Computed values

diamond (C), +3% biaxial strain parallel to (110), zero out-of-plane strain | GFN1-xTB (tight binding) | strain-induced change in total energy 41.75 meV per atom | mean in-plane normal stress in the tension-positive convention 37.66 GPa
cubic NiZrF₆ in Fm-3m, #225, -1.5% biaxial strain parallel to (001) | PBEsol | largest atomic spin magnetic moment 1.703 μB | strain-induced change in total energy 5.714 meV per atom | mean in-plane normal stress in the tension-positive convention -4.032 GPa